First-principles data

Within DFT (PBE), a neutral Ge interstitial in ordered Si₀.₃₇₅Ge₀.₆₂₅ (P4̄3m) (32-atom cell) is found to have a calculated largest spacing between adjacent energy levels near the Fermi level of 0.258 eV and a calculated energy of the lowest unoccupied state relative to the highest occupied state of 0.000 eV. the (010) ordered Zr₀.₅Ti₀.₅Si₂ surface (Pmmn) (7.2 Å film) was studied in PET-MAD-S 1.6 (machine-learned potential), where its E_surf equals 1.74 J m⁻². Y substituting for Sr in SrAl2Si2 (P-3m1) (1 in 6) was studied in SevenNet-0 (machine-learned potential), where its substitution energy equals -0.27 eV. Within DFT (PBEsol), ScTaO₄ (scandium orthotantalate) (I4₁md) is found to have a lowest q = 0 optical phonon frequency ν_opt (minus sign if imaginary) of 87.08 cm⁻¹.